Calculated properties

## (V_O + 2H) defect near the interface of HfSiO4 with the Si(001) substrate, 0.4 Å into the amorphous HfSiO4 from interface 1, the upper (001) face of Si against HfSiO4
DFT-HSE06 results
remark: one site in one model; the passivant doesn't stay bonded at the defect
net spin moment (charge state 0): 0.00 μB

## hexagonal lanthana (P-3m1), zirconium replacing lanthanum, charge 0, spin 1/2, about Cs symmetry, nucleus: La with 7 O at 2.37 to 2.78 Å, 3.53 Å from the atom with the most spin, mean of 2 alike
DD-PBE0 on HSE06 geometries results
remark: this charge is never the stable one
net spin on the atom (in its Voronoi cell): 0.024 electrons

## amorphous As2Se3 network, reaction Se-Se + HCl → Se-Cl + H-Se of one molecule with one Se-Se bond, at one 2.33 Å bond picked as typical, with the attacked Se bonded to 1 Se and 1 As, and the leaving Se to 1 Se and 1 As at an angle of 108° to the bond
r2SCAN+rVV10 results
remark: a learned potential made the glass; the highest of 2 saddles; a higher saddle may lie on the way
calculated gap of the cell at Γ (at the transition state): 1.16 eV

## Na-doped rocksalt ZnO with 4.17% cation substitution and charge-compensating vacancies on 2.08% of the oxygen sites, stress-free, one quasi-random Zn46Na2O47 cell
r2SCAN+rVV10 results
remark: not checked against measurements
lattice constant a: 4.263 Å

## indium zinc oxide (amorphous, 5 In per 1 Zn), In atom (bonded to 5 O; 3.09 Å from the defect) at interstitial H (charge +1; as a hydroxyl; nearest metals Zn at 2.5 Å, Zn at 2.5 Å, In at 2.7 Å, In at 2.7 Å and In at 2.8 Å)
DFT-r2SCAN results
remark: not checked against measurements; a learned potential made the glass; without the cell's charged background, about 0.2 eV higher per unit of positive charge; with the core hole its sign may differ
initial-state In 1s binding-energy shift (relative to its element's mean in the defect-free film): 0.22 eV
initial-state In 1s binding-energy shift (relative to the same atom without the defect): -0.06 eV

## SiHMe3 adsorbed on hydroxylated bixbyite Y2O3(111), with 3.1 bridging OH per nm², coverage 0.52 per nm², intact
rev-vdW-DF2//r2SCAN+rVV10 results
remark: not checked against measurements; at best metastable, as a reacted form is lower in r2SCAN+rVV10
adsorption energy (negative if bound): -0.53 eV

## rutile stannic oxide, oxygen vacancy, net spin 0 μB at charge +2 and 1 μB at charge +1
HISS results
remark: such values missed their lab check
vertical photoionization energy (electron release from charge +1): 1.92 eV
vertical emission energy if radiative (hole capture at charge +1): 2.13 eV

## β-ZrF4(100) with one added ZrF4 unit, ligand transfer F* + Si(CH3)4 → CH3* + SiF(CH3)3, which hands CH3 to the added Zr atom (originally bonded to 6 F), 1.54 nm² cell
rev-vdW-DF2//r2SCAN+rVV10 results
remark: not checked against measurements
adsorption energy before reaction (negative if bound): -0.29 eV
reaction energy (from the separated reactants to the separated products): 0.83 eV
reaction energy (from the separated reactants to the adsorbed products, before desorption): 0.06 eV
desorption energy of the gaseous product: 0.77 eV

## SiBr3Cl* scission to SiBr3* + Cl* on Si-terminated ZrSi2 (021) (axis convention c < a < b)
harmonic transition-state theory on RPBE//rev-vdW-DF2 results
remark: DFT didn't follow the whole path
log10 of the backward rate constant in s⁻¹ (300 °C, per site at unit coverages): -3.1
log10 of the reaction probability per collision from the gas (300 °C): -12.5

## scandium trialuminide (Pm-3m), scandium vacancy neighboring an oxygen interstitial
RPBE + defect scattering theory results
remark: not checked against measurements
residual resistivity in the dilute limit: 25.3 μΩ cm per at.%

## second transition state in the aqueous oxidation of the Ge-Ge bond of Ge(OGeH3)2(GeH3)-GeH3 (a cluster model of germanium under its native oxide) by peracetic acid, 3 further explicit waters, etchant at 1 mol/L, multistep oxidation; at this point: 2 Ge-O bonds form, Ge-Ge breaks and O-O breaks
ωB97M-V/SMD//B3LYP-D4 results
remark: probably too high, as this functional overestimates saddles with a long O-O bond
Ge-Ge Wiberg bond order (bond to the leaving group): 0.65
intrinsic atomic orbital charge on the central Ge: 1.00 e
intrinsic atomic orbital charge on the leaving Ge: 0.31 e
Ge-O Wiberg bond order (forming bond): 0.06

## S at the coincidence interface of Mo(110) with N-terminated WC-type TaN(0001), substituting on the most compressed Mo site, one solute atom per 1.05 nm², matched at 15:14 surface cells, rotated by 0.4°, TaN strained by 1.4% and -0.7%
DFT-r2SCAN results
remark: not checked against measurements; an idealized interface, with no sites tried inside the TaN; the solute relaxes over 1 Å off that site
segregation energy from a substitutional site in bulk Mo (negative if bound): -0.24 eV

## bare (1-102) surface of α-Al2O3, etch step *AlBr + HBr(g) → *AlBr-Br + H (on 1 O), where Br is shared with Al (HBr splitting its H-Br bond; once the site has reacted with 1 HBr), 1.22 nm² cell
HSE06-D3(BJ)//r2SCAN+rVV10 results
remark: not checked against measurements
adsorption energy before reaction (negative if bound): -0.74 eV
reaction energy (from the separated reactants to the product): -0.66 eV

## freestanding anatase (I41/amd) TiO2 (101) slab with 6 cation layers, 2×1 cell, bare, doped with 2 Sc for Ti and 1 O vacancy per 39 Å² cell, dopants in the outermost cation layer
one-shot HSE06 on r2SCAN+rVV10 orbitals and geometries results
remark: not checked against measurements; the k-mesh can miss a band edge
ionisation energy (face near the dopants): 7.72 eV
ionisation energy (far face): 8.37 eV

## a-InGaZnO (In:Ga:Zn = 3:2:1), O atom (neighbours Zn at 1.98 Å (which has 4 O), In at 2.11 Å (6 O), In at 2.12 Å (5 O), Zn at 2.21 Å (5 O)), defect-free, quenched sample 6, 1 eV broadening, energy scale calibrated to ZnO's measured peak
r2SCAN with a full core hole results
remark: not checked against measurements; a learned potential made the glass
peak cross-section of the O K-edge absorption (1st of 4 peaks): 0.83 Mb
peak cross-section of the O K-edge absorption (2nd of 4 peaks): 0.84 Mb
peak cross-section of the O K-edge absorption (3rd of 4 peaks): 0.54 Mb
peak cross-section of the O K-edge absorption (4th of 4 peaks): 0.52 Mb

## a-InGaZnO (In:Ga:Zn = 3:1:1), O atom (bonded to 3 In; 3.37 Å from the defect) at interstitial H (charge -1; as H on metal; nearest metals Zn at 1.6 Å, In at 1.9 Å, In at 2.3 Å, Zn at 3.0 Å and Zn at 3.5 Å)
DFT-r2SCAN results
remark: not checked against measurements; a learned potential made the glass; usually not the lowest form at this charge; without the cell's charged background, about 0.2 eV higher per unit of positive charge; with the core hole its sign may differ
initial-state O 1s binding-energy shift (relative to its element's mean in the defect-free film): -0.59 eV
initial-state O 1s binding-energy shift (relative to the same atom without the defect): -0.01 eV

## reaction Ni(iPr-amd)2(g) + 3 Al(C2H5)3(g) → NiAl(s) + 2 Al(iPr-amd)(C2H5)2(g) + 5 C2H4(g) + 5/2 H2(g), iPr-amd: N,N'-diisopropylacetamidinate
r2SCAN+rVV10//rev-vdW-DF2 results
remark: this method missed its lab check, putting depositions too far uphill
electronic reaction energy: -0.94 eV
reaction free energy with each gas at 1 bar (200 °C): -4.91 eV
reaction free energy with each gas at 1 bar (300 °C): -5.59 eV
reaction free energy with each gas at 1 bar (400 °C): -6.27 eV

## a-InGaZnO (In:Ga:Zn = 1:1:2), Ga atom (bonded to 4 O at 1.80 to 1.91 Å), defect-free, quenched sample 7
LAK on r2SCAN geometries results
remark: such values missed their lab check; a learned potential made the glass; the sign means little, as η is near 1
quadrupole coupling C_Q of ⁷¹Ga: -18.7 MHz

## reaction cyclo[CH(SiI2)CHCHCHCH]* → (Cp)* + SiI2* on Si/Ti-terminated Ti5Si3(0001)
harmonic transition-state theory on r2SCAN+rVV10//rev-vdW-DF2 results
remark: the same calculation in rev-vdW-DF2 missed its lab check on barriers; the surface itself rearranges; run without spin, with rev-vdW-DF2's change with spin added; the program warned about an electronic state
log10 of the forward rate constant in s⁻¹ (200 °C): 3.4
log10 of the forward rate constant in s⁻¹ (300 °C): 5.1
log10 of the forward rate constant in s⁻¹ (400 °C): 6.3

## a regular Si-Si bond with added OH near the interface of SiO2 on Si0.75Ge0.25(001) strained to Si, 1.6 Å into the Si0.75Ge0.25 from interface 1
DFT-HSE06 results
remark: one site in one model; its depth differs with its charge
net spin moment (charge state -1): 0.00 μB

## N2/Ir(111) precovered with hfac at a density of 1.9 nm⁻², 1.61 nm² cell, hfac: hexafluoroacetylacetonate
r2SCAN+rVV10//rev-vdW-DF2 results
remark: the same calculation in rev-vdW-DF2 missed its lab check on clean surfaces
adsorption energy (negative if bound): -0.62 eV

## Si-O bond breaking by F⁻(aq) in SiO2 modeled as a Si(OSiH3)(OH)2-OSiH3 cluster, 1 further explicit water, etchant at 1 mol/L, associative path
DLPNO-CCSD(T)/CBS//B3LYP-D4 plus ωB97M-V/SMD solvation results
remark: this method missed its lab check; with so few waters the barrier may be far off
Gibbs energy barrier at 25 °C (largest rise from the reactants or any minimum reached first): 46.5 kJ/mol
log10 of the Eyring rate per bond in s⁻¹ (25 °C, 1 mol/L of etchant): 4.7

## a shorted capacitor of polar (Pca21) Hf0.5Zr0.5O2 (001) between O-ended RuO2(100) electrodes, 8 cation planes thick, ordered alloy, rutile RuO2 strained to fit the film, abrupt single-domain model, polarization counted from cubic fluorite, with 1/2 H added for each outermost cation at its top interface, polarized away from the top interface, at the interface that the polarization points away from
r2SCAN+rVV10 results
remark: not checked against measurements; the film reconstructed here
distance from the film's outermost cations to the electrode's first plane: 1.66 Å
buckling of the electrode's first plane: 0.36 Å
Bader charge of the nearer half of the electrode: -2.02 e/nm²
mean Bader charge of the film's outermost H: 0.67 e
mean Bader charge of the film's outermost O: -1.21 e
greatest height of the film's H beyond its outermost cations: 1.53 Å

## aminated (001) surface of monoclinic HfO2 with 3.8 bridging NH2 and 3.8 bridging OH groups per nm², Hf atom (bonded to 4 Cl, and to O and N of the surface) of intact adsorbed HfCl4, coverage 0.95 per nm²
r2SCAN on r2SCAN+rVV10 geometries results
remark: the surface is metastable, as it has a lower form
Bader charge of Hf (ground state): 2.44 e
Bader charge of Hf (with the core hole, counting its charge): 2.45 e
adsorbate's gain of Bader electrons with the core hole (which overstates the charge transfer): 0.32

## NH2/OH/NH-terminated a-Si2N2O (1.7, 3.4 and 3.4 groups/nm², respectively), etch step (*N)(*O)2Si(NH2) + HF(g) + NH3(g) → (*O)2SiF(NH2) + *NH + NH3(g) (HF breaking the Si-N back bond, with NH3 as the proton's relay), at the Si that starts bonded to O at 1.63, O at 1.64, N at 1.71 and N at 1.72 Å, whose 1.72 Å bond breaks, 1.18 nm² cell
RPBE//r2SCAN+rVV10 results
remark: not checked against measurements; its edge-sharing tetrahedra may be unusually reactive; one patch of a glass that a learned potential made; one site of one small amorphous model; the surface is metastable, as it has a lower form
reaction energy (from the separated reactants to the separated products): -0.03 eV
reaction energy (from the separated reactants to the adsorbed products, before desorption): -0.45 eV
desorption energy of the gaseous product: 0.41 eV

## molybdenum disilicide (I4/mmm), chlorine interstitial, most stable site, Cl taken from HCl with release of H2
r2SCAN+rVV10 on rescaled r2SCAN geometries results
remark: not checked against measurements
solution energy (without zero-point energy): 9.09 eV
solution energy (with zero-point energy from r2SCAN): 9.11 eV

## Cu(100) (clean), band of the Mo-O stretch of O bonded to two Cu and Mo (one mode per cell) at the reacting site after the step MoO2Cl2 → MoO2Cl* + Cl*, 1.0 nm² cell
rev-vdW-DF2 results
remark: such values missed their lab check in r2SCAN+rVV10; the product may have lower forms
harmonic wavenumber: 732 cm-1

## amorphous In-Ga-Zn oxide (In:Ga:Zn = 1:3:2), Ga atom (bonded to 4 O; 3.16 Å from the defect) at an O vacancy holding one H (charge -1; as H on metal; the missing O was bonded to 2 Ga and 1 Zn; nearest metals Ga at 1.6 Å, Zn at 1.7 Å, Ga at 1.9 Å, Ga at 2.9 Å and Zn at 3.4 Å)
DFT-r2SCAN results
remark: not checked against measurements; a learned potential made the glass; it may ionize in a larger cell; metals trap two of the electrons, and in HSE06 such forms are almost never as stable as charge +1; without the cell's charged background, about 0.2 eV higher per unit of positive charge; with the core hole its sign may differ
initial-state Ga 1s binding-energy shift (relative to its element's mean in the defect-free film): 0.08 eV
initial-state Ga 1s binding-energy shift (relative to the same atom without the defect): -0.01 eV

## one Re atom on free-standing monolayer 1H-MoS2 with Re in place of one Mo, at the transition state for passing through
r2SCAN+rVV10 results
distance from the sheet's mid-plane: 0.25 Å
Bader charge of Re: 0.81 e
Hirshfeld moment of Re: 0.00 μB
net spin moment: 0.0 μB
shortest Re-S distance: 2.31 Å
shortest Re-Mo distance: 2.33 Å

## aqueous species TiO(C6H4NO2)(OH)3²⁻, distorted octahedral, singlet, ligand bound by 1 carboxyl O and 1 ring N; ligand, in any protonation state: picolinate
B3LYP-D4/C-PCM with no outer waters results
O-H bond length of the most positive H: 0.967 Å
zero-point energy: 350.0 kJ/mol
coordination number of Ti: 6

## surface reaction CH2CHCH(CH2)O(ads) + O(ads) → CH2CCH(CH2)O(ads) + OH(ads) on Rh(100)
r2SCAN+rVV10//rev-vdW-DF2 results
remark: not checked against measurements
reaction energy (each species adsorbed separately): 0.11 eV

## HBr adsorbed on bare GaSb(110), coverage 0.63 per nm², intact
r2SCAN+rVV10 results
remark: at best metastable, as a reacted form is lower in r2SCAN+rVV10
shortest bond from adsorbate Br to surface Ga: 3.01 Å
largest change in Br-H bond length on adsorption: 0.010 Å